reaction in water in which H2O2, acting with HCl, oxidizes the Ge–Si bond of GeH(SiH3)(OH)-SiH3 (a molecular model of SiGe), 3 further explicit waters, etchant at 1 mol/L, its parts already together, multistep oxidation by LC-ωPBE-D3(BJ)/SMD//B3LYP-D4 (remark: this method missed its lab check; ωB97M-V's barriers for Ge and SiGe are far above those from measured etch rates) => ΔG‡(25 °C, largest rise from reactants or any earlier minimum) 116.1 kJ/mol, log10 of the reaction rate per bond in 1/s from the Eyring equation at 25 °C with the preassociated etchant complex at 1 M -7.5
wurtzite AlN (space group P63mc, No. 186), Ca-vacancy pair (Ca_{Al}–V_{Al}), net spin 1 μB at charge -1 and 2 μB at charge -2, in a metastable form at charge -2 by r²SCAN (remark: the spin is unsure; a lower electronic state was found; the pair isn't bound at some charges; such values missed their lab check) => E_rel (q = -1, from the q = -2 geometry) 1.22 eV, Huang–Rhys factor on the q = -1 potential energy surface, starting from the q = -2 structure 26, effective mode energy in charge state -1, one-dimensional -1/-2 configuration coordinate 43 meV, E_rel (q = -2, from the q = -1 geometry) 1.19 eV, Huang–Rhys factor on the q = -2 potential energy surface, starting from the q = -1 structure 24, effective mode energy in charge state -2, one-dimensional -1/-2 configuration coordinate 44 meV
Si dangling bond (backed by three O) with added OH near the interface of SiO2 on Si0.75Ge0.25(001) strained to Si, 3.6 Å into the amorphous SiO2 from interface 2 by r²SCAN (remark: one site in one model; the site was built around H, so may be tight; a lower structure may be missing; not checked against measurements) => EB vs. free OH radical, positive if bound, constant charge 0 5.90 eV, ΔEb (positive if bound) relative to a free OH radical for EF = E_VBM(Si0.75Ge0.25) 5.90 eV, Eb relative to an isolated OH radical (positive if bound), EF at midgap of Si0.75Ge0.25 5.90 eV, binding energy (bound if positive) w.r.t. the free OH radical, n-type limit with EF at the CBM of Si0.75Ge0.25 5.90 eV
borophosphosilicate glass (Si28B6P4O75, B:P:Si = 3:2:14), reaction P=O + HCl → P(Cl)-OH of one molecule with one P=O bond, at one 1.45 Å bond picked for a low transition state and for a low product, with the attacked P bonded to 4 O, and the double bond's O to 1 P by PBE0-D3(BJ) on r2SCAN+rVV10 geometries (remark: barely checked against measurements; the glass is a bond-switching model; probably about 0.2 eV too low, to judge by coupled cluster on molecules) => saddle-point energy (isolated molecule + pristine glass taken as zero) 0.61 eV, reaction barrier measured from the molecule's most stable state beside the bond 1.14 eV
tetragonal NbP (space group I41md, No. 109), self-supporting film (orientation (112), thickness 0.66 nm), 6 atomic layers, unlike faces with the top one Nb-terminated, with 3.4 O atoms/nm² adsorbed in an ordered layer on the top face, 300 K, current along [11-1] by PBEsol + non-self-consistent spin-orbit coupling on rescaled r2SCAN geometries (remark: not checked against measurements) => ballistic conductance per unit width for a Fermi level shift of -0.2 eV 2.00 G₀/nm, ballistic conductance per unit width for a Fermi level shift of -0.1 eV 1.99 G₀/nm, ballistic conductance per unit width for a Fermi level shift of +0.1 eV 2.16 G₀/nm, ballistic conductance per unit width for a Fermi level shift of +0.2 eV 2.45 G₀/nm
an extra Hf atom in amorphous Ta4N5, relaxed from the largest voids, mean over sites by RPBE on r2SCAN geometries (remark: the same calculation in r2SCAN missed its lab check; a learned potential made the glass; some hops don't start from their lowest state; some hops end in hardly any well; single hops understate the barrier to diffusion) => minimum migration energy for one hop 1.70 eV
the gas-phase protolysis InCl3 + PH3 → In(PH2)Cl2 + HCl by PW6B95-D3(BJ)//ωB97X-D3(BJ) (remark: the same calculation in ωB97M-V missed its lab check on activation energies) => enthalpy of the singlet transition state relative to the separated reactants at 298 K 53.5 kJ/mol
non-crystalline In–Ga–Zn oxide with [In]:[Ga]:[Zn] = 2:1:2, In atom (bonded to 5 O; to 6 O without the defect; 2.80 Å from the defect) at an O vacancy (charge +2; the missing O was bonded to 2 In, 1 Ga and 1 Zn; nearest metals Ga at 1.6 Å, Zn at 2.1 Å, In at 2.6 Å, In at 2.8 Å and Zn at 3.4 Å) by r²SCAN (remark: not checked against measurements; a learned potential made the glass; without the cell's charged background, about 0.2 eV higher per unit of positive charge; with the core hole its sign may differ) => initial-state ΔBE(In 1s) vs. the In mean in the defect-free film 0.11 eV, change in the atom's initial-state In 1s binding energy on introducing the defect 0.37 eV
amorphous SiO2 with 4.1 OH per nm², band of the Si-O stretch of OH bonded to Si (the lower in wavenumber of 2 such; one mode per cell) at the reacting site before the step O-H* + O-Ru(EtCp)* → (O)2Ru* + EtCpH (earlier: Ru(EtCp)(dmpd) binds at O-H and loses dmpd as Hdmpd; dmpd = 2,4-dimethylpentadienyl), 1.5 nm² cell by PBEsol (remark: not checked against measurements; one small patch, and a learned potential made the glass) => infrared intensity I⊥ (per cell, field perpendicular to the surface plane) 19 km/mol
gas-phase protolysis MoH2(EtCp)2 + HCOOH → MoH(EtCp)2(HCOO) + H2 by transition-state theory with Eckart tunneling on PW6B95-D3(BJ)//ωB97X-D3(BJ) (remark: the same calculation in ωB97M-V missed its lab check on rates) => base-10 logarithm of the limiting high-pressure rate constant k∞ in cm³ molecule⁻¹ s⁻¹ at 100 °C -32.4, base-10 logarithm of the limiting high-pressure rate constant k∞ in cm³ molecule⁻¹ s⁻¹ at 200 °C -28.6, base-10 logarithm of the limiting high-pressure rate constant k∞ in cm³ molecule⁻¹ s⁻¹ at 300 °C -26.1, base-10 logarithm of the limiting high-pressure rate constant k∞ in cm³ molecule⁻¹ s⁻¹ at 400 °C -24.3
a parallel bilayer of CdI2-type ZnCl2 on GaS in AbbA CaB stacking, sites lettered from the bottom, anions in capitals, strained to a common lattice by rev-vdW-DF2 with spin-orbit coupling (remark: not checked against measurements) => VB maximum position w.r.t. the vacuum above the slab (at 0.27 of the Γ→K segment) -6.350 eV, layer-projected weight of the valence band maximum (VBM) on layer 1 from the bottom 96 %, layer-projected weight of the valence band maximum (VBM) on layer 2 from the bottom 4 %, E_CBM(Γ) − E_vac (top side) -3.876 eV, contribution of layer 1 from the bottom to the conduction band minimum 76 %, contribution of layer 2 from the bottom to the conduction band minimum 24 %
reaction AlCpCl* → Al(Cp)* + Cl* on Al/Ir-terminated IrAl(110) by harmonic transition-state theory on RPBE//rev-vdW-DF2 (remark: an adsorbate's ring lies on the surface, and has nearly left its metal) => base-10 logarithm of the forward reaction rate constant in s⁻¹ at 200 °C 6.2, base-10 logarithm of the forward reaction rate constant in s⁻¹ at 300 °C 7.7, base-10 logarithm of the forward reaction rate constant in s⁻¹ at 400 °C 8.8
PtSSe (Se-Pt-S from the bottom) on HfS2 bilayer sliding from AbC AbC to AbC BcA stacking, sites lettered from the bottom, anions in capitals, strained to a common lattice by LDA (remark: not checked against measurements) => τ_max for interlayer sliding out of AbC AbC stacking 627 MPa
F at the (20-21)[1-210] symmetric tilt grain boundary in hcp Ru, substituting for Ru, 4.18 solute atoms per nm² by r2SCAN + Landauer transport (remark: this method missed its lab check on pure metals' clean boundaries; the solute changed the boundary's structure; may not be converged) => impurity-induced excess boundary resistance (resistance × area) 0.264 fΩ m², area-specific resistance 0.730 fΩ m², mean electron reflection probability 52.3 %, conductance per area from the Landauer formula 0.7161 ×10¹⁵ S/m²
O2(ads) → 2 O(ads) on the Ir(111) surface with a preadsorbed Me-amd coverage of 2.5 nm⁻², 1.61 nm² cell, Me-amd: N,N'-dimethylacetamidinate by optB88-vdW//rev-vdW-DF2 (remark: the same calculation in rev-vdW-DF2 missed its lab check on clean surfaces' barriers) => Ea of the reverse step, with the products adsorbed apart as the reference 2.13 eV
F transfer to the surface (MoF5* → MoF4* + F*) on the Si-terminated Mo3Si(110) slab with a preadsorbed I layer of 5.2 atoms nm⁻², 1.35 nm² cell by rev-vdW-DF2 (remark: this method missed its lab check on clean surfaces' barriers) => Ea from the adsorbed reactant 0.54 eV, ETS relative to the gas-phase reactant -1.64 eV, transition-state energy relative to that on the clean surface, both referenced to the gas phase 1.04 eV
Si(100)-2×1 surface saturated with H–Si–Si–OH dimers, all oriented the same way within a row, Hf atom (in a molecule with no bond to the surface; bonded to 3 N and 5 C) of intact adsorbed HfCp(NMe2)3, coverage 0.85 per nm² by r2SCAN ΔSCF on r2SCAN+rVV10 geometries (remark: not checked against measurements; the surface is metastable, as it has a lower form; less sure for a transition metal in a compound) => Hf 4f7/2 XPS chemical shift relative to hafnium bonded to 3 N and 5 C in gaseous cyclopentadienyl tris(dimethylamino)hafnium 0.05 eV, initial-state part of the Hf 4f7/2 shift (relative to Hf bonded to 3 N and 5 C in gaseous HfCp(NMe2)3) 1.03 eV, final-state (screening) part of the Hf 4f7/2 shift (relative to Hf bonded to 3 N and 5 C in gaseous HfCp(NMe2)3) -0.98 eV
bare W(110) substrate, ordered monolayer of the carboxylic acid C12H22O2 (R-COOH → RCOO* + ½ H2, R = undec-10-enyl), 4.04 molecules per nm², 2 per cell by r2SCAN+rVV10 on rev-vdW-DF2 geometries (remark: not checked against measurements; a carboxylate has bent over, and binds through its carbon too) => monolayer formation energy per molecule from the uncoated substrate and the vapor (negative values favorable) -3.15 eV
non-crystalline In–Ga–Zn oxide with [In]:[Ga]:[Zn] = 1:1:2, O atom (neighbours Zn at 2.00 Å (which has 4 O), Zn at 2.02 Å (4 O), Zn at 2.03 Å (4 O), In at 2.17 Å (6 O); 3.62 Å from the defect) at an O vacancy with one H 3.4 Å away (charge -1; as H on metal; the missing O was bonded to 1 Ga and 3 Zn; the metals nearest to the vacant site are Zn at 1.5 Å, Ga at 1.6 Å, Zn at 2.8 Å, Zn at 3.3 Å and Zn at 3.4 Å) by r²SCAN (remark: such values missed their lab check; a learned potential made the glass; metals trap two of the electrons, and in HSE06 such forms are almost never as stable as charge +1) => ¹⁷O NMR quadrupolar coupling parameter C_Q -1.38 MHz, electric field gradient asymmetry parameter 0.39
monoclinic ordered Ga0.125Al0.875N (space group Cm, No. 8), Al-site K, an ordered alloy, on the 2a site with 4 N neighbours at a mean 1.90 Å by HSE06 (remark: a lower state may be missing) => ZPL position for electron capture by a center of charge -1 3.05 eV, lattice reorganization energy λ (e⁻ capture, initial q = -1) 0.88 eV, mean phonon energy ħω for electron capture at q = -1 71 meV, lower limit of the Huang-Rhys parameter for electron capture at q = -1 12.4, classical energy barrier to non-radiative electron capture by the defect in charge state -1 1.34 eV, emission maximum assuming radiative electron capture by a center of charge -1 2.17 eV
diffusion of the pair of substitutional Cl and a vacancy on Si sites along the coincidence interface of Si-terminated CoSi2(111) with β-Si3N4(0001), matched at 4:1 surface cells, rotated by 0°, Si3N4 strained by -1.2% and -1.2% by r²SCAN (remark: this method missed its lab check; an idealized interface; depends on the coverage, as the cell is narrow) => Em along [-101] 2.55 eV, Em along [1-21] 2.55 eV, migration barrier along the easiest direction, referenced to bulk 0.61 eV, migration barrier in the easiest direction minus the bulk's, plus the segregation energy -0.87 eV
the first transition state in the aqueous cleavage of the Si-Ge bond of SiF3-Ge(SiH3)3 (a cluster model of SiGe) by HF, 3 further explicit waters, etchant at 1 mol/L, associative path; at this point: Si-F forms and H transfer by ωB97M-V/SMD//B3LYP-D4 => Wiberg bond order (WBO) of the silicon–germanium bond to the leaving group 0.92, central Si atomic charge (IAO) 1.71 e, IAO atomic charge on the departing Ge atom -0.35 e, Wiberg bond index of the forming Si–F bond 0.14
first intermediate in the aqueous cleavage of the Si-O bond of Si(CH2CH2CF3)(OH)2-OSiH3 (a cluster model of a low-k film or a silane's monolayer) by HF with H3O⁺, 3 further explicit waters, etchant at 1 mol/L, its parts already together, associative path; at this point: adduct by B3LYP-D4/C-PCM => Si(central)–O(leaving) bond length 1.650 angstrom, new-bond length d(Si–F) 1.709 angstrom, entering group–reaction centre–leaving group bond angle 94 deg
reaction Mo(N(CH3)2)4* + H* → Mo(N(CH3)2)3* + HN(CH3)2* on Si-terminated tetragonal MoSi2(112) by rev-vdW-DF2 (remark: this method puts whole depositions too far uphill) => ΔrE for separately adsorbed species -2.04 eV
wurtzite GaN (space group P63mc), Zn on Ga's site next to interstitial F, charge -1, spin 1/2, about Cs symmetry, nucleus: F with 1 Zn at 1.96 Å, 1 N at 2.19 Å and 2 Ga at 2.20 Å, part of the defect, 2.19 Å from the atom with the most spin by PBEsol on HSE06 geometries => net spin within the atom's Voronoi cell 0.086 electrons
gaseous Ni(OH)(hfac), name: (hexafluoroacetylacetonato)(hydroxo)nickel by G0W0@ωB97X-D3(BJ)//ωB97X-D3(BJ) (remark: not checked against measurements) => electron binding energy of occupied level 19, numbered downward from the highest with degenerate levels taken together 15.2 eV, electron binding energy of occupied level 20, numbered downward from the highest with degenerate levels taken together 15.2 eV, electron binding energy of occupied level 21, numbered downward from the highest with degenerate levels taken together 15.3 eV, electron binding energy of occupied level 22, numbered downward from the highest with degenerate levels taken together 15.6 eV, electron binding energy of occupied level 23, numbered downward from the highest with degenerate levels taken together 15.7 eV, electron binding energy of occupied level 24, numbered downward from the highest with degenerate levels taken together 15.7 eV
BN (space group F-43m), C on N's site next to C on N's site, charge -1, spin 1/2, about C2v symmetry, nucleus: N with 4 B at 1.55 to 1.58 Å, 2.56 Å from the atom with the most spin, mean of 4 alike by HSE06 => smallest-magnitude principal value of the ¹⁴N hyperfine tensor 0.93 MHz, intermediate-magnitude principal value of the ¹⁴N hyperfine tensor 1.03 MHz, ¹⁴N hyperfine A-tensor eigenvalue with the largest absolute value 3.23 MHz, core-polarization contribution to the ¹⁴N isotropic hyperfine coupling constant -0.68 MHz
Mo_2/InP(110) (clean surface), lowest form found, including any reaction with the surface by HSE06+D3(BJ)//r2SCAN+rVV10 (remark: the same calculation in r2SCAN+rVV10 missed its lab check; an atom lies within the surface; the lowest form lies wholly beneath the top layer; it reacts with the surface, and a lower structure may well be missing) => cluster binding energy per atom vs. separated adatoms on the surface (positive = bound) 0.54 eV, cohesive energy per atom of the adsorbed cluster, including its bonding to the surface, vs. free atoms (positive = bound) 4.28 eV
non-crystalline In–Ga–Zn oxide with [In]:[Ga]:[Zn] = 1:3:6, O atom (bonded to 1 Ga and 3 Zn; 3.15 Å from the defect) at interstitial H (charge -1; as a hydroxyl; nearest metals Zn at 2.4 Å, Zn at 2.4 Å, Ga at 2.6 Å, In at 2.7 Å and Ga at 3.0 Å) by r²SCAN (remark: not checked against measurements; a learned potential made the glass; metals trap two of the electrons, and in HSE06 such forms are almost never as stable as charge +1; includes a lasting rearrangement of the glass; without the cell's charged background, about 0.2 eV higher per unit of positive charge; with the core hole its sign may differ) => initial-state ΔBE(O 1s) vs. the O mean in the defect-free film 0.00 eV, change in the atom's initial-state O 1s binding energy on introducing the defect -0.27 eV
Si dangling bond (backed by two Si and one O) with added F near the interface of HfO2/SiO2 on Si(001) (model 2), 0.6 Å into the Si from interface 1, the upper (001) face of Si against SiO2 by r²SCAN (remark: one site in one model; the site was built around H, so may be tight; a lower structure may be missing; not checked against measurements) => binding energy referenced to interstitial fluorine 6.6 Å inside the silicon (positive when bound, Fermi level at the silicon valence band edge) 3.12 eV, BE vs. interstitial F at depth 6.6 Å in Si (EF at Si midgap, positive = bound) 3.49 eV, energy cost of moving the bound F to an interstitial site 6.6 Å into the Si when the Fermi level lies at the Si conduction band minimum (CBM) 3.61 eV
non-crystalline InGaZnO4 formed by cooling at 270 kelvin per picosecond, Zn atom (bonded to 4 O; 2.30 Å from the defect) at interstitial H (charge +1; as a hydroxyl; nearest metals Zn at 2.3 Å, Zn at 2.5 Å, Ga at 2.7 Å, Ga at 3.0 Å and In at 3.0 Å) by HSE06 on r2SCAN geometries (remark: such values missed their lab check; a learned potential made the glass) => C_Q(⁶⁷Zn) 26.9 MHz
subsurface interstitial F under the N-terminated ε-TaN(10-11) surface, the most weakly bound atom of an adsorbed layer of 9.5 F atoms/nm² (8 per cell), with the others left on the surface, most stable site 2.15 to 4.3 Å deep by RPBE on rescaled rev-vdW-DF2 geometries (remark: the same calculation in rev-vdW-DF2 missed its lab check on pure metals) => energy relative to adsorbed F 2.74 eV